Computed values

LDA run on BiSbTe3 [Cm] (remark: doubtful: it includes the strain energy of another functional's geometry) finished: ΔE relative to the P2/m configuration = 0.708 meV per atom
PET-OMAD-S+D3(BJ) (machine-learned potential) run on ordered SnS1.5Se0.5 [Cm], Cm ordering finished: ΔE relative to the P2/m configuration = -0.435 meV per atom
PBE run on TaNbO5 [Cm] (remark: doubtful: it includes the strain energy of another functional's geometry) finished: ΔE relative to the P2/m configuration = -0.463 meV per atom
PBE run on TaNbW2 [C2/m], C2/m order with 67% unlike pairs (remark: doubtful: it includes the strain energy of another functional's geometry) finished: ΔE relative to the P2/m configuration = -5.020 meV per atom
PET-OMAD-S (machine-learned potential) run on PbSnSSe [P21/m] finished: ΔE relative to the P2/m configuration = -9.298 meV per atom
LDA run on Pt3LiPd [P21/m] (remark: doubtful: it includes the strain energy of another functional's geometry) finished: ΔE relative to the P2/m configuration = 22.88 meV per atom
PBE run on HfTa2C3 [P21/m] (remark: doubtful: it includes the strain energy of another functional's geometry) finished: ΔE relative to the P2/m configuration = -10.11 meV per atom
LDA run on ordered Sc0.5In0.5N [P4/mmm] (remark: doubtful: it includes the strain energy of another functional's geometry) finished: ΔE relative to the P2/m configuration = 27.94 meV per atom
PBE run on Sn2GeSiO8 [C2/m] (remark: doubtful: it includes the strain energy of another functional's geometry) finished: ΔE relative to the P2/m configuration = -13.75 meV per atom
LDA+U run on MgZn2O3 [P21/m] (remark: doubtful: it includes the strain energy of another functional's geometry) finished: ΔE relative to the P2/m configuration = 2.252 meV per atom
SevenNet-0 (machine-learned potential) run on NbMo3 [C2/m], Immm ordering finished: ΔE relative to the P2/m configuration = -8.766 meV per atom
PET-OMat-S+D3(BJ) (machine-learned potential) run on Sc3InN4 [P21/m] finished: ΔE relative to the P2/m configuration = -7.907 meV per atom
PET-OMAD-S (machine-learned potential) run on NbW2Mo [C2/m], C2/m configuration, 44% heteroatomic pairs finished: ΔE relative to the P2/m configuration = -0.281 meV per atom
PBEsol run on Y2GaAlN4 [Imma], Imma configuration, 46% heteroatomic pairs finished: ΔE relative to the P2/m configuration = 8.237 meV per atom
PBEsol run on ScInAl2N4 [Imma], Imma configuration, 46% heteroatomic pairs finished: ΔE relative to the P2/m configuration = 1.268 meV per atom
PET-OMAD-S (machine-learned potential) run on Pb2SnSe3 [Fmmm] finished: ΔE relative to the P2/m configuration = -0.221 meV per atom
PET-MAD-S 1.6 (machine-learned potential) run on Hf2TiNbN4 [Imma], Imma order with 46% unlike pairs finished: ΔE relative to the P2/m configuration = 0.526 meV per atom
HSE03 run on SnGeTe2 [Pm] (remark: doubtful: it includes the strain energy of another functional's geometry) finished: ΔE relative to the P2/m configuration = -18.21 meV per atom
PBEsol run on YSc2N3 [P-3m1] finished: ΔE relative to the P2/m configuration = -18.41 meV per atom
PBE+D4 run on NaLi2F3 [P-3m1] (remark: doubtful: it includes the strain energy of another functional's geometry) finished: ΔE relative to the P2/m configuration = -21.45 meV per atom
PBE run on ordered W0.75Mo0.25 [P-1] (remark: doubtful: it includes the strain energy of another functional's geometry) finished: ΔE relative to the P2/m configuration = -1.151 meV per atom
WC run on Hf2TaNbC4 [Imma], Imma configuration, 46% heteroatomic pairs (remark: doubtful: it includes the strain energy of another functional's geometry) finished: ΔE relative to the P2/m configuration = -0.491 meV per atom
PW91 run on Ge3SiO8 [C2/m] (remark: doubtful: it includes the strain energy of another functional's geometry) finished: ΔE relative to the P2/m configuration = -2.825 meV per atom
PET-OMat-S (machine-learned potential) run on Hf2VC3 [C2/m] finished: ΔE relative to the P2/m configuration = -39.87 meV per atom